## wurtzite gallium nitride [P63mc, #186], (Mg_{Ga} + Mn_{Ga}) complex, charge +1, spin 1, about Cs symmetry, nucleus: Mg with 4 N at 2.02 to 2.14 Å, part of the defect, 3.19 Å from the atom with the most spin
HSE06 results
remark: the isotropic part lacks core polarization
principal ²⁵Mg hyperfine value (smallest in size): -0.90 MHz
principal ²⁵Mg hyperfine value (middle in size): -0.92 MHz
principal ²⁵Mg hyperfine value (largest in size): -1.46 MHz

## HfO2 [Pca21], Mg on Hf's site next to interstitial H, charge 0, spin 1/2, about C1 symmetry, nucleus: Mg with 7 O at 2.05 to 2.41 Å and 1 H at 2.16 Å, part of the defect, 2.1 Å from the atom with the most spin
HSE06 results
remark: this charge is never the stable one; the electron may be partly the host's own; the isotropic part lacks core polarization
principal ²⁵Mg hyperfine value (smallest in size): 2.32 MHz
principal ²⁵Mg hyperfine value (middle in size): 3.04 MHz
principal ²⁵Mg hyperfine value (largest in size): 3.05 MHz

## periclase (magnesium oxide), (Sc_{Mg} + Va_{O}) complex, charge 0, spin 1/2, about C2v symmetry, nucleus: Mg with 5 O at 2.10 to 2.12 Å, 4.08 Å from the atom with the most spin
HSE06 results
remark: the isotropic part lacks core polarization
principal ²⁵Mg hyperfine value (smallest in size): 6.36 MHz
principal ²⁵Mg hyperfine value (middle in size): 6.46 MHz
principal ²⁵Mg hyperfine value (largest in size): 7.22 MHz